Computed values

1. SnZn2SiP4 (space group No. 82), Sb_Sn center, in the growth that favours it most: r2SCAN with HSE06 band edges energy of formation for net charge +1 with the electron chemical potential at the VBM 0.10 eV, energy of formation for net charge 0 with the electron chemical potential at the VBM 1.50 eV, energy of formation for net charge -1 with the electron chemical potential at the VBM 3.28 eV